formula	system	theory	remark	common logarithm of the fraction of sites occupied by the intact molecule at equilibrium at 250 °C, disregarding reactions
amorphous SiO2 with 4.1 OH per nm²	H2O adsorbed on a full inhibitor layer of HCOOH (bound by HCOOH + OH* → CHO2* + H2O; 4.1 per nm²), 1.45 nm² cell, gas at 10 Pa	transition-state theory on ωB97M-V//r2SCAN+rVV10	r2SCAN+rVV10 missed its lab check on layers' densities and losses; one patch of a glass that a learned potential made; the reference surface relaxed to a lower form; the slab has a lower form	-6.1
beta-Si3N4 (0001) with 6.0 OH and 6.0 NH groups per nm²	H2 adsorbed on a full inhibitor layer of (dimethylamino)trimethylsilane (bound by SiMe3(NMe2) + H* → SiC3H9* + C2H7N; 2.0 per nm²), cell footprint 1.50 nm², gas pressure set to 10 Pa	transition-state theory on HSE06-D3(BJ)//r2SCAN+rVV10	r2SCAN+rVV10 missed its lab check on layers' densities and losses; the slab has a lower form	-6.8